Calculated properties

Si3H8* → SiH3SiH2* + SiH3* on silicon-terminated tetragonal MoSi2(112) with 1.8 preadsorbed C6H6/nm², 1.65 nm² cell by RPBE//rev-vdW-DF2 (remark: an adsorbed state may be short-lived; only an estimate, as no saddle converged) => transition-state energy relative to the separately adsorbed products 1.60 eV
reaction Rh(CO)2* → Rh(CO)* + CO* on the Al/Rh termination of RhAl(110) precovered by Al(CH3) at 5.9 per nm², 1.01 nm² cell by r2SCAN+rVV10//rev-vdW-DF2 (remark: the same calculation in rev-vdW-DF2 missed its lab check on clean surfaces' barriers; the layer rearranges into a higher form than its reference, and a lower one may exist; the saddle has no imaginary mode on a rigid slab) => transition-state energy relative to the separately adsorbed products 1.23 eV
surface reaction SiH4_ad → SiH3_ad + H_ad on Si-terminated Mo3Si(110) in the presence of 6.7 coadsorbed I per nm², 1.35 nm² cell by rev-vdW-DF2 (remark: this method missed its lab check on clean surfaces' barriers; the layer rearranges into a higher form than its reference, and a lower one may exist) => transition-state energy relative to the separately adsorbed products 0.55 eV, apparent activation energy relative to the gas-phase reactant 0.67 eV
reaction H2* → 2 H* on Al-terminated Al3Ta(110) precovered with 21.5 H per nm², 1.4 nm² cell by r2SCAN+rVV10//rev-vdW-DF2 (remark: the same calculation in rev-vdW-DF2 missed its lab check on clean surfaces' barriers; the layer rearranges into a higher form than its reference, and a lower one may exist; the barrier may be too high, as the path starts above the reactants' lowest state; the layer is metastable; the products may have a lower form, or attract) => transition-state energy relative to the separately adsorbed products 0.74 eV
dissociation of adsorbed SiH4 to adsorbed SiH3 and H on Ir(211) with 1.6 preadsorbed acetylacetonate ligands per nm², 1.82 nm² cell, acac: acetylacetonate by RPBE//rev-vdW-DF2 (remark: a bond is so stretched that an adsorbate may be little more than its pieces; the layer rearranges into a higher form than its reference, and a lower one may exist; an adsorbed state may be short-lived; the layer has a lower arrangement that the search missed; counts from the reactant's rearranged layer; the search may have missed a lower arrangement of the layer; the saddle is mainly another motion than the bond's breaking; further bonds break past the saddle) => transition-state energy relative to the separately adsorbed products 3.63 eV
surface reaction SiH2I2_ad → SiH2I_ad + I_ad on Si-terminated CoSi2(111) in the presence of 9.0 coadsorbed Cl per nm², 1.12 nm² cell by rev-vdW-DF2 (remark: this method missed its lab check on clean surfaces' barriers; the surface itself rearranges; the layer rearranges into a higher form than its reference, and a lower one may exist; may include a further rebuilding of the surface; only an estimate, as no saddle converged) => transition-state energy relative to the separately adsorbed products 1.17 eV
the reaction SiH2I2* → SiHI2* + H* on Ni-terminated δ-Ni2Si(100) (axes b < a < c) precovered with 5.7 I per nm², 1.05 nm² cell by rev-vdW-DF2 (remark: this method missed its lab check on clean surfaces' barriers) => transition-state energy relative to the separately adsorbed products 0.63 eV, apparent activation energy relative to the gas-phase reactant -0.91 eV, transition-state destabilization relative to the clean surface, both energies referenced to the gas (positive = less stable) 1.56 eV
H2* dissociation to 2 H* on Ru(0001) + 2.5 MeCp/nm², 1.59 nm² cell by optB88-vdW//rev-vdW-DF2 (remark: the same calculation in rev-vdW-DF2 missed its lab check on clean surfaces' barriers) => transition-state energy relative to the separately adsorbed products 0.81 eV, apparent activation energy relative to the gas-phase reactant -0.26 eV
reaction SiH4* → SiH3* + H* on Co/Si-terminated CoSi(100) precovered with 1.9 (EtCp) per nm², 1.56 nm² cell by RPBE//rev-vdW-DF2 (remark: the saddle has no imaginary mode on a rigid slab; the saddle is mainly another motion than the bond's breaking) => transition-state energy relative to the separately adsorbed products 0.27 eV, apparent activation energy relative to the gas-phase reactant -0.42 eV
reaction IrCl* → Ir* + Cl* on Al/Ir-terminated IrAl(110) precovered with 6.8 Al(CH3) per nm², 1.02 nm² cell by optB88-vdW//rev-vdW-DF2 (remark: the same calculation in rev-vdW-DF2 missed its lab check on clean surfaces' barriers; the layer rearranges into a higher form than its reference, and a lower one may exist; an adsorbed state may be short-lived; only an estimate, as no saddle converged) => transition-state energy relative to the separately adsorbed products 0.10 eV
the reaction Rh(Me-amd)(CO)2* → Rh(CH3NC(CH3)NCH2)(CO)2* + H* on Rh(111) precovered with 23.5 B per nm², 1.57 nm² cell, Me-amd: N,N'-dimethylacetamidinate by optB88-vdW//rev-vdW-DF2 (remark: the same calculation in rev-vdW-DF2 missed its lab check on clean surfaces' barriers; the surface itself rearranges; the layer rearranges into a lower form than its reference; an adsorbed state may be short-lived; the layer has a lower arrangement that the search missed; the search may have missed a lower arrangement of the layer) => transition-state energy relative to the separately adsorbed products 1.65 eV
Mo(PF3)6* dissociation into Mo(PF3)5* and PF3* on O-precovered Mo(110) (6.8 O/nm²), 1.75 nm² cell by RPBE//rev-vdW-DF2 (remark: a bond is so stretched that an adsorbate may be little more than its pieces) => transition-state energy relative to the separately adsorbed products 0.08 eV